DFT results

[DD-PBE0 on HSE06 geometries] baddeleyite-type HfO2, scandium–tungsten defect pair (Sc_Hf–W_Hf), charge +2, spin 1/2, about C1 symmetry, nucleus: Hf with 7 O at 2.04 to 2.25 Å, 2.25 Å from the atom with the most spin (remark: the isotropic part lacks core polarization): A_iso(¹⁷⁷Hf) = -12.9 MHz, ¹⁷⁷Hf anisotropic hyperfine parameter b (A∥ = a + 2b) = -0.57 MHz